DFT results

| Formula | System | Functional | Remark | Result |
|---|---|---|---|---|
| the aqueous cleavage of the Si-Si bond of SiF-Si at a corner of a ten-atom cage cut from silicon and capped with H, as on a (111) face (a cluster model of silicon) by water (helped by NH3) | 3 further explicit waters, etchant at 1 mol/L, associative path | LC-ωPBE-D3(BJ)/SMD//B3LYP-D4 | this method missed its lab check | Gibbs free energy of association of the separated reactants into the reactant complex at 25 °C 30.4 kJ/mol; free energy of TS1 (Si–O formation with H transfer) relative to the isolated reactants at 25 °C 51.2 kJ/mol; ΔG(INT1, adduct) at 25 °C relative to separated reactants 25.3 kJ/mol; relative free energy of the bond-cleaved second intermediate bearing a new group on its center (25 °C, sum of isolated reactants set to zero) 41.5 kJ/mol; G(TS3, H transfer) − G(isolated reactants) at 25 °C 62.8 kJ/mol; G(product complex) − G(separated reactants) at 25 °C -54.3 kJ/mol |
| attack of aqueous HF2⁻, accompanied by NH4⁺, that breaks the Ge–Ge bond of the Ge cluster model Ge(GeH3)3-GeH3 | adduct-free direct pathway, 1 M etchant as a preformed complex, 3 added explicit waters | ωB97M-V/SMD//B3LYP-D4 | this method missed its lab check | Gibbs free energy of association of the separated reactants into the reactant complex at 25 °C 25.6 kJ/mol; transition-state Gibbs energy measured from the separated reactants, for formation of the Ge-F bond, breaking of the Ge-Ge bond and transfer of H, 25 °C 167.1 kJ/mol; G(product complex) − G(separated reactants) at 25 °C 55.3 kJ/mol |
| Sn-O bond breaking by F⁻(aq) in SnO2 modeled as a Sn(OH)3-OSn(OH)3 cluster | no additional explicit H2O molecules, 1 mol/L etchant, path in which the incoming group first binds to the metal | LC-ωPBE-D3(BJ)/SMD//B3LYP-D4 | this method missed its lab check; includes the metal's uptake of water; the metal may hold too few waters; with so few waters the separated reactants lie too high, so the etchant seems too reactive; forms with a further bridge, which can be much lower, were left out | Gibbs free energy of association of the separated reactants into the reactant complex at 25 °C -48.9 kJ/mol |
| acid hydrolysis of the Ge–Se bond in the GeSe cluster model GeH2(OH)-SeGeH3 by aqueous H3O⁺ | associative pathway, 3 additional explicit waters, etchant concentration 1 mol/L | ωB97M-V/SMD//B3LYP-D4 | this method missed its lab check; probably too high, as the hydronium must stay beside the bond | Gibbs free energy of association of the separated reactants into the reactant complex at 25 °C 25.8 kJ/mol; first-TS Gibbs energy measured from the separated reactants, 4 H transfers, 25 °C 99.7 kJ/mol; Gibbs free energy of the first intermediate (bond intact) relative to the separated reactants at 25 °C 93.5 kJ/mol; Gibbs free energy of the second intermediate (adduct) relative to the separated reactants at 25 °C 76.2 kJ/mol; G(product complex) − G(separated reactants) at 25 °C 55.5 kJ/mol |
| reaction of NH2OH, via its O atom, with the TiO2 cluster model Ti(OH)3-OTi(OH)3 that breaks the Ti–O bond in aqueous solution | extra explicit waters: 3, etchant: 1 M, path: new group binds to the metal first | r²SCAN-D4/SMD//B3LYP-D4 | this method missed its lab check; includes the metal's uptake of water; the metal may hold too few waters; forms with a further bridge, which can be much lower, were left out | Gibbs free energy of association of the separated reactants into the reactant complex at 25 °C -5.5 kJ/mol; free energy of TS1 (Ti–O formation with H transfer) relative to the isolated reactants at 25 °C -3.9 kJ/mol; free energy at 25 °C of the intermediate with the bond unbroken and a new non-aqua ligand on the metal centre, relative to the isolated reactants -22.8 kJ/mol; ΔG of TS2 vs. separated reactants (Ti–O cleavage, 25 °C) 22.2 kJ/mol; G(product complex) − G(separated reactants) at 25 °C 5.9 kJ/mol |
| the aqueous cleavage of the Si-H bond of SiH(GeH3)(OH)-H (a cluster model of SiGe) by F⁻ | 3 further explicit waters, etchant at 1 mol/L, associative path | r²SCAN-D4/SMD//B3LYP-D4 | this method missed its lab check | Gibbs free energy of association of the separated reactants into the reactant complex at 25 °C 9.1 kJ/mol; ΔG(INT1, adduct) at 25 °C relative to separated reactants 29.6 kJ/mol; relative free energy of the bond-cleaved second intermediate bearing a new group on its center (25 °C, sum of isolated reactants set to zero) 65.6 kJ/mol; ΔG‡ of TS3 (step with 2 H transfers) with respect to the separated reactants at 25 °C 60.4 kJ/mol; G(product complex) − G(separated reactants) at 25 °C -55.2 kJ/mol |
| Zr-N scission by OH⁻ at an oxidized Zr nitride surface (aqueous, cluster model ZrF3-NHZr(OH)3) | hydrolytic pathway, 1 M etchant, 3 added explicit waters | LC-ωPBE-D3(BJ)/SMD//B3LYP-D4 | this method missed its lab check; includes the metal's uptake of water; the metal may hold too few waters; forms with a further bridge, which can be much lower, were left out | Gibbs free energy of association of the separated reactants into the reactant complex at 25 °C -226.0 kJ/mol |
| aqueous-phase silicon–oxygen bond scission by H2F3⁻ in silicon oxynitride modeled as the Si(NH2)2(OH)-OSiH3 cluster | associative pathway, 3 additional explicit waters, etchant concentration 1 mol/L | ωB97M-V/C-PCM//B3LYP-D4 | this method missed its lab check | Gibbs free energy of association of the separated reactants into the reactant complex at 25 °C 13.9 kJ/mol; Gibbs free energy change at 25 °C from the separated reactants to transition state 1 (Si-F bond-forming step) 46.1 kJ/mol; ΔG(INT1, adduct) at 25 °C relative to separated reactants -31.6 kJ/mol; ΔG(separated reactants → TS2) at 25 °C (H transfer) 0.1 kJ/mol; Gibbs free energy of the second intermediate (adduct) relative to the separated reactants at 25 °C -20.2 kJ/mol; ΔG(isolated reactants → TS3) at 25 °C with the Si-F bond forming in TS3 -2.9 kJ/mol |
| In-O bond breaking by F⁻(aq) in In2O3 modeled as an InF2(H2O)-OIn(OH)2(H2O) cluster | extra explicit waters: 3, etchant: 1 M, path: new group binds to the metal first | r²SCAN-D4/SMD//B3LYP-D4 | this method missed its lab check; includes the metal's uptake of water; the metal may hold too few waters; forms with a further bridge, which can be much lower, were left out | Gibbs free energy of association of the separated reactants into the reactant complex at 25 °C -79.1 kJ/mol; G(product complex) − G(separated reactants) at 25 °C -58.0 kJ/mol |
| the aqueous cleavage of the Si-O bond of Si(OSiH3)(OH)2-OSiH3 (a cluster model of SiO2) by water | 1 further explicit water, in pure water, associative path | PBE0-D3(BJ)/SMD//B3LYP-D4 | this method missed its lab check | Gibbs free energy of association of the separated reactants into the reactant complex at 25 °C 9.2 kJ/mol; G_rel of the 1st TS (Si–O formation with 2-fold H transfer, 25 °C, separated reactants as reference) 108.9 kJ/mol; Gibbs free energy of the intermediate (adduct) relative to the separated reactants at 25 °C 80.4 kJ/mol; ΔG of TS2 vs. separated reactants (Si–O cleavage, 25 °C) 81.4 kJ/mol; G(product complex) − G(separated reactants) at 25 °C 23.8 kJ/mol |
| the aqueous cleavage of the Si-O bond of Si(OH)3-OB(OH)2 (a cluster model of borosilicate glass) by HF with H3PO4 | 3 further explicit waters, etchant at 1 mol/L, its parts already together, associative path | PBE0-D3(BJ)/SMD//B3LYP-D4 | this method missed its lab check | Gibbs free energy of association of the separated reactants into the reactant complex at 25 °C 13.0 kJ/mol; G_rel of the 1st TS (Si–F formation with 2-fold H transfer, 25 °C, separated reactants as reference) 63.7 kJ/mol; ΔG(INT1, adduct) at 25 °C relative to separated reactants 19.8 kJ/mol; ΔG(separated reactants → TS2) at 25 °C (H transfer) 27.6 kJ/mol; Gibbs free energy of the second intermediate (adduct) relative to the separated reactants at 25 °C 14.4 kJ/mol; free energy of adduct intermediate IM3 with respect to the isolated reactants at 25 °C 18.4 kJ/mol |
| the aqueous cleavage of the Si-C bond of SiF3-C6H5 (a cluster model of a low-k film, as made or after a plasma) by HF | 3 further explicit waters, etchant at 1 mol/L, associative path | ωB97M-V/C-PCM//B3LYP-D4 | this method missed its lab check | Gibbs free energy of association of the separated reactants into the reactant complex at 25 °C 31.1 kJ/mol; free energy of TS1 (Si–F formation with H transfer) relative to the isolated reactants at 25 °C 41.0 kJ/mol; Gibbs free energy of the intermediate (adduct) relative to the separated reactants at 25 °C 24.6 kJ/mol; Gibbs free energy change from the separate reactants to transition state 2 (Si–C bond rupture with 2 H transfers) at 25 °C 119.6 kJ/mol; G(product complex) − G(separated reactants) at 25 °C -78.5 kJ/mol |
| the aqueous cleavage of the Si-N bond of Si(OH)F2-NHSiH3 (a cluster model of silicon nitride) by H2F3⁻ | 3 further explicit waters, etchant at 1 mol/L, associative path | r²SCAN-D4/SMD//B3LYP-D4 | this method missed its lab check | Gibbs free energy of association of the separated reactants into the reactant complex at 25 °C 3.7 kJ/mol; Gibbs free energy change at 25 °C from the separated reactants to transition state 1 (Si-F bond-forming step) 17.7 kJ/mol; ΔG(INT1, adduct) at 25 °C relative to separated reactants -9.9 kJ/mol; ΔG‡ of TS2 (2 H transfers) measured from the separated reactants at 25 °C -3.3 kJ/mol; Gibbs free energy of the second intermediate (adduct) relative to the separated reactants at 25 °C -24.5 kJ/mol; G(product complex) − G(separated reactants) at 25 °C -61.6 kJ/mol |
| aqueous cleavage of the Si-P bond of Si(OH)3-PH2 (a cluster model of phosphorus-doped silicon) by HF | associative pathway, 3 additional explicit waters, etchant concentration 1 mol/L | ωB97M-V/C-PCM//B3LYP-D4 | this method missed its lab check | Gibbs free energy of association of the separated reactants into the reactant complex at 25 °C 20.8 kJ/mol; G_rel of the 1st TS (Si–F formation with 2-fold H transfer, 25 °C, separated reactants as reference) 70.7 kJ/mol; Gibbs free energy of the intermediate (adduct) relative to the separated reactants at 25 °C 40.5 kJ/mol; Gibbs free energy ΔG at 25 °C of the second transition state, in which the Si–P bond breaks and H is transferred, referenced to infinitely separated reactants 56.1 kJ/mol; G(product complex) − G(separated reactants) at 25 °C -90.0 kJ/mol |
| aqueous-phase oxidation of Al(OH)2(H2O)-AsH2 (a model cluster for AlAs) with H2O2 at the Al-As bond | 3 additional explicit water molecules, 1 M etchant, stepwise oxidation | ωB97M-V/SMD//B3LYP-D4 | this method missed its lab check; includes the metal's uptake of water; the metal may hold too few waters | Gibbs free energy of association of the separated reactants into the reactant complex at 25 °C -4.5 kJ/mol; Gibbs free energy change at 25 °C from the separated reactants to transition state 1 (Al-O bond-forming step) 10.2 kJ/mol; ΔG for forming the first intermediate, with the bond unbroken and a new non-water ligand on the metal, from the separate reactants at 25 °C 4.1 kJ/mol; ΔG‡ of TS2 (2 H transfers) measured from the separated reactants at 25 °C 23.4 kJ/mol; second-intermediate free energy referenced to the free reactants (bond not yet broken, entering group other than water bonded to the metal, 25 °C) -3.1 kJ/mol; Gibbs energy of the third transition state relative to the separated reactants (As-O forming, Al-As breaking, O-O breaking and H transfer, 25 °C) 51.7 kJ/mol |
| the aqueous oxidation of the Si-Ge bond of Si(GeH3)2(OH)-GeH3 (a cluster model of SiGe) by H2O2 with NH3 | 3 further explicit waters, etchant at 1 mol/L, its parts already together, multistep oxidation | LC-ωPBE-D3(BJ)/SMD//B3LYP-D4 | this method missed its lab check | Gibbs free energy of association of the separated reactants into the reactant complex at 25 °C 15.5 kJ/mol; Gibbs free energy change at 25 °C from the separated reactants to transition state 1 (Si-O bond-forming step) 75.5 kJ/mol; Gibbs free energy of the intermediate (adduct) relative to the separated reactants at 25 °C 44.9 kJ/mol; ΔG‡ of TS2 measured from the separated reactants at 25 °C (Ge–O formation with Si–Ge and O–O scission and H transfer) 83.2 kJ/mol; G(product complex) − G(separated reactants) at 25 °C -426.1 kJ/mol |
| aqueous H2O2 oxidation, with NH3 participating, of the Ge–Si bond in a cluster mimicking SiGe (Ge(SiH3)2(OH)-SiH3) | 3 more explicit waters, c(etchant) = 1 mol/L, etchant preassembled, oxidation in multiple steps | ωB97M-V/C-PCM//B3LYP-D4 | this method missed its lab check | Gibbs free energy of association of the separated reactants into the reactant complex at 25 °C 24.5 kJ/mol; free energy of TS1 (Si–O formation with H transfer) relative to the isolated reactants at 25 °C 50.3 kJ/mol; intermediate Gibbs free energy w.r.t. reactants at infinite separation (unbroken bond, 25 °C) 41.6 kJ/mol; Gibbs energy of the second transition state relative to the separated reactants (Ge-O forms, Ge-Si breaks and O-O breaks, 25 °C) 56.0 kJ/mol; G(product complex) − G(separated reactants) at 25 °C -412.6 kJ/mol |
| aqueous cleavage of the Si-N bond of SiCl(OH)2-NHSiH3 (a cluster model of nitride with leftover Cl) by F⁻ with NH4⁺ | 3 extra explicit H2O, [preassociated etchant] = 1 M, associative mechanism | r²SCAN-D4/SMD//B3LYP-D4 | this method missed its lab check | Gibbs free energy of association of the separated reactants into the reactant complex at 25 °C -0.1 kJ/mol; Gibbs free energy change at 25 °C from the separated reactants to transition state 1 (Si-F bond-forming step) 27.9 kJ/mol; ΔG(INT1, adduct) at 25 °C relative to separated reactants -10.1 kJ/mol; ΔG(separated reactants → TS2) at 25 °C (H transfer) 38.0 kJ/mol; Gibbs free energy of the second intermediate (adduct) relative to the separated reactants at 25 °C 7.9 kJ/mol; G(TS3, H transfer) − G(isolated reactants) at 25 °C 8.6 kJ/mol |
| the aqueous cleavage of the Si-N bond of SiCl(OH)2-NHSiH3 (a cluster model of nitride with leftover Cl) by water (helped by NH3) | 3 further explicit waters, etchant at 1 mol/L, associative path | r²SCAN-D4/SMD//B3LYP-D4 | this method missed its lab check | Gibbs free energy of association of the separated reactants into the reactant complex at 25 °C 1.0 kJ/mol; G_rel of the 1st TS (Si–O formation with 2-fold H transfer, 25 °C, separated reactants as reference) 37.6 kJ/mol; ΔG(INT1, adduct) at 25 °C relative to separated reactants 2.6 kJ/mol; ΔG(separated reactants → TS2) at 25 °C (H transfer) 45.8 kJ/mol; Gibbs free energy of the second intermediate (adduct) relative to the separated reactants at 25 °C -11.3 kJ/mol; relative Gibbs energy of TS3 (Si-N scission and H transfer, 25 °C, separated reactants = 0) 7.5 kJ/mol |
| wet-chemical oxidation by aqueous ClO⁻ of the Si-Si bond of SiF2-Si on a Si(100)-like edge of a 10-atom Si cage cluster passivated with H | one-step oxidation, [etchant] = 1 M, 3 extra explicit H2O | ωB97M-V/SMD//B3LYP-D4 | this method missed its lab check | Gibbs free energy of association of the separated reactants into the reactant complex at 25 °C 32.7 kJ/mol; G(product complex) − G(separated reactants) at 25 °C -468.8 kJ/mol |
| the aqueous cleavage of the Si-C bond of SiF3-CH2NH2 (a cluster model of a low-k film, as made or after a plasma) by acid hydrolysis with H3O⁺ | 3 further explicit waters, etchant at 1 mol/L, associative path | LC-ωPBE-D3(BJ)/SMD//B3LYP-D4 | this method missed its lab check | Gibbs free energy of association of the separated reactants into the reactant complex at 25 °C -11.8 kJ/mol; Gibbs energy of the first transition state relative to the separated reactants (2 Si-O bonds form, 25 °C) 3.4 kJ/mol; Gibbs free energy of the intermediate (adduct) relative to the separated reactants at 25 °C -34.0 kJ/mol; Gibbs free energy change ΔG on going from the separated reactants to the second TS (Si–C scission and hydrogen transfer) at 25 °C 82.9 kJ/mol; G(product complex) − G(separated reactants) at 25 °C -138.5 kJ/mol |
| Si-H bond oxidation by H2SO5 in water (SiGe cluster model SiH2(GeH3)-H) | extra explicit H2O: 3, etchant: 1 M and preassociated, oxidation: single-step | ωB97M-V/C-PCM//B3LYP-D4 | this method missed its lab check | Gibbs free energy of association of the separated reactants into the reactant complex at 25 °C 38.0 kJ/mol; G(product complex) − G(separated reactants) at 25 °C -394.4 kJ/mol |
| Si–N bond cleavage in water of the SiON model cluster Si(OSiH3)3–NHSiH3 by HF2⁻ accompanied by NH4⁺ | 3 extra explicit H2O, [preassociated etchant] = 1 M, associative mechanism | ωB97M-V/C-PCM//B3LYP-D4 | this method missed its lab check | Gibbs free energy of association of the separated reactants into the reactant complex at 25 °C 37.4 kJ/mol; free energy of TS1 (Si–F formation with H transfer) relative to the isolated reactants at 25 °C 61.3 kJ/mol; ΔG(INT1, adduct) at 25 °C relative to separated reactants 36.6 kJ/mol; ΔG(separated reactants → TS2) at 25 °C (H transfer) 59.0 kJ/mol; Gibbs free energy of the second intermediate (adduct) relative to the separated reactants at 25 °C 21.5 kJ/mol; ΔG(TS3, Si–N cleavage) vs. separated reactants at 25 °C 33.2 kJ/mol |
| the aqueous cleavage of the Si-F bond of Si(SiH3)3-F (a cluster model of silicon after a halogen's etch) by water | 4 further explicit waters, in pure water, associative path | ωB97M-V/C-PCM//B3LYP-D4 | this method missed its lab check | Gibbs free energy of association of the separated reactants into the reactant complex at 25 °C 28.8 kJ/mol; ΔG(INT1, adduct) at 25 °C relative to separated reactants 35.9 kJ/mol; Gibbs free energy of the second intermediate (adduct) relative to the separated reactants at 25 °C 89.4 kJ/mol; G(product complex) − G(separated reactants) at 25 °C 37.8 kJ/mol |
| rupture of the Si–N bond of SiH(OH)2-NHSiH3 (a molecular model of silicon nitride) by the HF2⁻ anion together with the NH4⁺ cation in water | 3 extra explicit H2O, [preassociated etchant] = 1 M, associative mechanism | PBE0-D3(BJ)/SMD//B3LYP-D4 | this method missed its lab check | Gibbs free energy of association of the separated reactants into the reactant complex at 25 °C 6.6 kJ/mol; Gibbs free energy change at 25 °C from the separated reactants to transition state 1 (Si-F bond-forming step) 41.2 kJ/mol; ΔG(INT1, adduct) at 25 °C relative to separated reactants 29.1 kJ/mol; ΔG(separated reactants → TS2) at 25 °C (H transfer) 44.0 kJ/mol; Gibbs free energy of the second intermediate (adduct) relative to the separated reactants at 25 °C 1.1 kJ/mol; ΔG(TS3, Si–N cleavage) vs. separated reactants at 25 °C 11.3 kJ/mol |
| the aqueous cleavage of the Ge-Si bond of Ge(SiH3)3-SiH3 (a cluster model of SiGe) by OH⁻ with N(CH3)4⁺ | 3 further explicit waters, etchant at 1 mol/L, its parts already together, direct path with no adduct | LC-ωPBE-D3(BJ)/SMD//B3LYP-D4 | this method missed its lab check | Gibbs free energy of association of the separated reactants into the reactant complex at 25 °C 25.7 kJ/mol; relative free energy of the post-cleavage intermediate carrying a new group on its center (25 °C, sum of isolated reactants set to zero) 129.5 kJ/mol; ΔG(separated reactants → TS2) at 25 °C (H transfer) 137.3 kJ/mol; G(product complex) − G(separated reactants) at 25 °C 38.8 kJ/mol |
| the aqueous cleavage of the Si-N bond of SiF3-NHSiH3 (a cluster model of silicon nitride) by F⁻ | 4 further explicit waters, etchant at 1 mol/L, associative path | PBE0-D3(BJ)/SMD//B3LYP-D4 | this method missed its lab check | Gibbs free energy of association of the separated reactants into the reactant complex at 25 °C 15.0 kJ/mol; Gibbs free energy change at 25 °C from the separated reactants to transition state 1 (Si-F bond-forming step) 23.2 kJ/mol; ΔG(INT1, adduct) at 25 °C relative to separated reactants -30.8 kJ/mol; Gibbs free energy of TS2 (Si–O bond formation) relative to the separated reactants at 25 °C 8.1 kJ/mol; Gibbs free energy of the second intermediate (adduct) relative to the separated reactants at 25 °C 1.7 kJ/mol; ΔG‡ of TS3 (step with 2 H transfers) with respect to the separated reactants at 25 °C 9.7 kJ/mol |
| aqueous-phase oxidation of Si(GeH3)3-GeH3 (a model cluster for SiGe) with H2SO5 at the Si-Ge bond | extra explicit H2O: 3, etchant: 1 M and preassociated, oxidation: single-step | r²SCAN-D4/SMD//B3LYP-D4 | this method missed its lab check | Gibbs free energy of association of the separated reactants into the reactant complex at 25 °C 34.9 kJ/mol; GTS − G_reactants (separated reactants) for forming Si-O and Ge-O, breaking Si-Ge and O-O and transferring 2 H, at 25 °C 85.8 kJ/mol; G(product complex) − G(separated reactants) at 25 °C -373.9 kJ/mol |
| aqueous cleavage of the Si-Si bond of Si(OH)3-SiH2PH2 (a cluster model of phosphorus-doped silicon) by OH⁻ | associative pathway, 3 additional explicit waters, etchant concentration 1 mol/L | PBE0-D3(BJ)/SMD//B3LYP-D4 | this method missed its lab check | Gibbs free energy of association of the separated reactants into the reactant complex at 25 °C -20.0 kJ/mol; free energy of TS1 (Si–O formation with H transfer) relative to the isolated reactants at 25 °C 39.8 kJ/mol; ΔG(INT1, adduct) at 25 °C relative to separated reactants 19.3 kJ/mol; relative free energy of the bond-cleaved second intermediate bearing a new group on its center (25 °C, sum of isolated reactants set to zero) -21.7 kJ/mol; G(TS3, H transfer) − G(isolated reactants) at 25 °C -12.7 kJ/mol; G(product complex) − G(separated reactants) at 25 °C -99.1 kJ/mol |
| B–O hydrolysis assisted by NH3(aq) in borosilicate glass modeled as the B(OH)F–OSi(OH)3 cluster | associative pathway, 3 additional explicit waters, etchant concentration 1 mol/L | ωB97M-V/C-PCM//B3LYP-D4 | this method missed its lab check | Gibbs free energy of association of the separated reactants into the reactant complex at 25 °C 22.6 kJ/mol; Gibbs free energy change at 25 °C from the separated reactants to transition state 1 (B-O bond-forming step) 29.1 kJ/mol; ΔG(INT1, adduct) at 25 °C relative to separated reactants 11.3 kJ/mol; Gibbs free energy of the second intermediate (adduct) relative to the separated reactants at 25 °C -27.4 kJ/mol; ΔG(TS3, B–O cleavage) vs. separated reactants at 25 °C 30.6 kJ/mol; G(product complex) − G(separated reactants) at 25 °C 7.0 kJ/mol |
| the aqueous cleavage of the Si-O bond of SiF-O at a corner of the cube Si8O12, whose other corners bear H (a cluster model of SiO2) by OH⁻ | 3 further explicit waters, etchant at 1 mol/L, associative path | ωB97M-V/SMD//B3LYP-D4 | this method missed its lab check | Gibbs free energy of association of the separated reactants into the reactant complex at 25 °C 38.7 kJ/mol; Gibbs free energy change at 25 °C from the separated reactants to transition state 1 (Si-O bond-forming step) 54.2 kJ/mol; Gibbs free energy of the intermediate (adduct) relative to the separated reactants at 25 °C -35.8 kJ/mol; ΔG of TS2 vs. separated reactants (Si–O cleavage, 25 °C) 5.0 kJ/mol; G(product complex) − G(separated reactants) at 25 °C -34.4 kJ/mol |
| GeH2(OH)-GeH3 as a germanium cluster model, Ge-Ge bond oxidized by H2O2(aq) with F⁻(aq) | extra explicit H2O: 3, etchant: 1 M and preassociated, oxidation: single-step | ωB97M-V/C-PCM//B3LYP-D4 | this method missed its lab check | Gibbs free energy of association of the separated reactants into the reactant complex at 25 °C 19.3 kJ/mol; Gibbs energy of the transition state relative to the separated reactants (2 Ge-O bonds form, Ge-Ge breaks, O-O breaks and H transfer, 25 °C) 118.3 kJ/mol; G(product complex) − G(separated reactants) at 25 °C -351.9 kJ/mol |